Calculated properties

| Crystal | Space group | System | Theory | Result |
|---|---|---|---|---|
| PtPdGe4 | P4/mmm | - | PET-OMAD-S (machine-learned potential) | lowest optical phonon at the zone centre (negative if imaginary) 75.50 cm⁻¹ |
| rhombohedral nickel carbide | - | -1% biaxial strain in the (10-10) plane | PBEsol | lowest optical phonon at the zone centre (negative if imaginary) 134.2 cm⁻¹ |
| Sn$_{4}$CGe$_{3}$ | P$\bar{4}$m2 | - | HSE12 | lowest optical phonon at the zone centre (negative if imaginary) 50.51 cm⁻¹ |
| In3Al2PSb4 | R3m | - | PBEsol | lowest optical phonon at the zone centre (negative if imaginary) 26.79 cm⁻¹ |
| Ag$_{2}$HfAs$_{2}$ | P$\bar{3}$m1 | - | PET-OMat-S (machine-learned potential) | lowest optical phonon at the zone centre (negative if imaginary) 62.99 cm⁻¹ |
| Rb2InBiCl6 | R3 | - | PBEsol | lowest optical phonon at the zone centre (negative if imaginary) 44.67 cm⁻¹; mean electronic relative permittivity 4.064; long-wavelength refractive index (mean over directions) 2.016 |
| LiScTe2 | P-3m1 | - | MACE-MPA-0 (machine-learned potential) | lowest optical phonon at the zone centre (negative if imaginary) 89.91 cm⁻¹ |
| Ti4Pd | I4/mmm | - | PET-MAD-S 1.6 (machine-learned potential) | lowest optical phonon at the zone centre (negative if imaginary) 130.2 cm⁻¹ |